Simulation summary

Calculations on Sr2OS in R-3m, #166 with MGGAC yield a calculated VBM–CBM gap of 3.15 eV.